{"formula": "B20 NiSi", "sg": "P213", "case": "-1.2% uniaxial strain along [111]", "measured": "unstrained NiSi (Pnma): band gap = 0 eV (metallic, no gap)", "xc": "LDA", "theoretical band gap [eV]": 0.00}
{"formula": "orthorhombic SrO₂", "sg": "#71", "xc": "r2SCAN+D3(BJ)-ATM", "theoretical band gap [eV]": 2.71}
{"formula": "tetragonal InZnY₂", "sg": "#123", "case": "-1.2% uniaxial strain along [001]", "xc": "HISS", "theoretical band gap [eV]": 0.00}
{"formula": "Ba2ScO3F", "sg": "P4/nmm", "xc": "DSH", "theoretical band gap [eV]": 6.48}
{"formula": "tetragonal InSb₂O₄Br", "sg": "#123", "xc": "HSE06", "theoretical band gap [eV]": 1.76}
{"formula": "tetragonal ordered Mg₀.₂Zn₀.₈S₀.₂Se₀.₈", "sg": "#119", "case": "-2% uniaxial strain along [001]", "xc": "HSE06", "theoretical band gap [eV]": 2.67}
{"formula": "orthorhombic ordered ScAgAl₀.₂₅In₀.₇₅", "sg": "#44", "xc": "HSE06", "theoretical band gap [eV]": 0.00}
{"formula": "trigonal TlGeGaF₆", "sg": "#143", "xc": "DSH", "theoretical band gap [eV]": 7.70}
{"formula": "orthorhombic GaAgSTe", "sg": "#24", "xc": "HISS", "theoretical band gap [eV]": 1.97}
{"formula": "orthorhombic Ni₂Al₃", "sg": "#71", "case": "-1% biaxial strain in the (100) plane", "xc": "r2SCAN", "theoretical band gap [eV]": 0.00}
{"formula": "monoclinic ordered Cd₀.₇₅Hg₀.₂₅SnS", "sg": "#8", "xc": "r2SCAN", "theoretical band gap [eV]": 0.00}
{"formula": "hexagonal CrB₂", "sg": "#194", "measured": "CrB2 (P6/mmm): band gap = 0 eV (a metal, no gap)", "xc": "HSE06", "theoretical band gap [eV]": 0.00}